Calculated properties

PBE gives Co4HfZrSi4 (Cmmm) (+3% uniaxial strain along [010]) a d_max from Zr to its first coordination shell of 3.098 angstrom and an avg. transverse strain ε_T of -0.782 %.
LDA gives tetragonal ordered Hf0.5Zr0.25Ti0.25O2 (P-4m2) (+1.6% biaxial strain in the (001) plane) (remark: doubtful) a d_max from Zr to its first coordination shell of 2.138 angstrom.
r2SCAN gives monoclinic MoNb2ZrN4 (Cm) (+3% biaxial strain in the (100) plane) a d_max from Zr to its first coordination shell of 2.338 angstrom and a strain perpendicular to the (100) plane of -1.602 %.
PBEsol predicts that orthorhombic ZrSrO3 (Pnma) (+1.5% uniaxial strain along [010]) has a d_max from Zr to its first coordination shell of 2.116 angstrom and an avg. transverse strain ε_T of -0.374 %.
r2SCAN gives orthorhombic RuZrHf2N4 (Pmmm) (+0.8% biaxial strain in the (001) plane) a d_max from Zr to its first coordination shell of 2.286 angstrom and a strain perpendicular to the (001) plane of -0.612 %.
PBE gives orthorhombic ordered Hf0.25Zr0.5Ti0.25O2 (Cmmm) (-1% biaxial strain in the (001) plane) a d_max from Zr to its first coordination shell of 2.105 angstrom and a strain perpendicular to the (001) plane of 0.656 %.
PBEsol predicts that orthorhombic Zr2PbCaO6 (Amm2) (at 8 GPa) has a d_max from Zr to its first coordination shell of 2.171 angstrom and a relative volume change of -5.541 %.
r2SCAN gives monoclinic ordered Hf0.5Zr0.5Si0.5Ge0.5 (Pm) (-2% biaxial strain in the (001) plane) a d_max from Zr to its first coordination shell of 3.099 angstrom and a strain perpendicular to the (001) plane of 1.939 %.
PBE predicts that Zr2NiP (P21/m) (+2.4% biaxial strain in the (001) plane) has a d_max from Zr to its first coordination shell of 2.883 angstrom and a strain perpendicular to the (001) plane of -2.100 %.
PBE+D3(BJ) predicts that monoclinic ordered Hf0.5Zr0.5SSe (Pm) (+2.4% uniaxial strain along [010]) has a d_max from Zr to its first coordination shell of 2.705 angstrom and an avg. transverse strain ε_T of -0.451 %.
PBEsol gives orthorhombic Zr2ScKO6 (Pmm2) a d_max from Zr to its first coordination shell of 2.106 angstrom.
PBEsol predicts that orthorhombic ZrHf3CN3 (Pmm2) (-3% biaxial strain in the (001) plane) has a d_max from Zr to its first coordination shell of 2.308 angstrom and a strain perpendicular to the (001) plane of 2.066 %.
PBEsol gives monoclinic Mo5ZrN6 (C2/m) (+2% biaxial strain in the (010) plane) a d_max from Zr to its first coordination shell of 2.266 angstrom and a strain perpendicular to the (010) plane of -1.346 %.
r2SCAN predicts that orthorhombic ordered SrZr0.25Ti0.75O3 (Pmmm) has a d_max from Zr to its first coordination shell of 2.075 angstrom.
PBEsol predicts that orthorhombic ordered Ba0.5Sr0.5ZrO3 (Amm2) (-0.5% biaxial strain in the (001) plane) has a d_max from Zr to its first coordination shell of 2.108 angstrom and a strain perpendicular to the (001) plane of 0.392 %.
PBEsol predicts that orthorhombic Zr2Hf3CN4 (Immm) (+3.6% biaxial strain in the (001) plane) has a d_max from Zr to its first coordination shell of 2.350 angstrom and a strain perpendicular to the (001) plane of -2.093 %.
PBEsol predicts that monoclinic ZnPtZr4 (C2/m) (+1% uniaxial strain along [100]) has a d_max from Zr to its first coordination shell of 3.762 angstrom and an avg. transverse strain ε_T of -0.378 %.
PBE predicts that orthorhombic SnZrPb2O6 (Pmm2) (+0.5% biaxial strain in the (001) plane) has a d_max from Zr to its first coordination shell of 2.241 angstrom and a strain perpendicular to the (001) plane of -0.488 %.
PBEsol predicts that triclinic ordered Hf0.75Zr0.25O2 (P1) has a d_max from Zr to its first coordination shell of 2.244 angstrom.
PBE gives Zr2CN (C2/m) (+3.6% biaxial strain in the (001) plane) a d_max from Zr to its first coordination shell of 2.447 angstrom and a strain perpendicular to the (001) plane of -1.701 %.
r2SCAN predicts that orthorhombic Nb2ZrPb3O9 (Cmmm) (+0.8% biaxial strain in the (001) plane) has a d_max from Zr to its first coordination shell of 2.115 angstrom and a strain perpendicular to the (001) plane of -0.505 %.
PBEsol gives orthorhombic NiZrGe2 (Pmn21) a d_max from Zr to its first coordination shell of 3.138 angstrom.
r2SCAN gives Ba3ZrTi2O9 (Cmm2) (-0.8% biaxial strain in the (100) plane) a d_max from Zr to its first coordination shell of 2.101 angstrom and a strain perpendicular to the (100) plane of 0.460 %.
PBEsol gives orthorhombic ZrPbO3 (Pnma) (+2% uniaxial strain along [010]) a d_max from Zr to its first coordination shell of 2.131 angstrom and an avg. transverse strain ε_T of -0.633 %.